Computed values

formula, symmetry, system, functional, remark, highest zone-center phonon frequency [cm⁻¹]
CsSnP, R3m, -, PBEsol, without LO-TO splitting, 286
Hf2Mo2V, #166, "+3.6% uniaxial strain along [11-20], other dimensions held", PET-OMAD-S (machine-learned potential), without LO-TO splitting, 214
NiO3Zr, #148, +0.5% biaxial strain in the (10-10) plane, MACE-MPA-0 (machine-learned potential), without LO-TO splitting, 618
BaCCdF2O3, #176, on the lattice of BaZnCO3F2, r²SCAN+D4, without LO-TO splitting, 1501
Cl6Na2PbSn, #146, -, PBEsol, without LO-TO splitting, 226
BeTe3Zn2, #156, at 1 GPa, r2SCAN, without LO-TO splitting, 471
Al3CuLa, #107, -, optB88-vdW, without LO-TO splitting, 325
Ga5N3As2, R3m, -, r2SCAN, without LO-TO splitting, 645
MgScSi2, P4/mmm, -, PBEsol, without LO-TO splitting, 327
IrKS2, #164, -, PET-MAD-S 1.6 (machine-learned potential), without LO-TO splitting, 319
PtAg3, Pm-3m, +2% uniaxial strain along [001], vdW-DF2, without LO-TO splitting, 141
As4Se5, #11, at 1.5 GPa, r²SCAN+D3(BJ), without LO-TO splitting, 258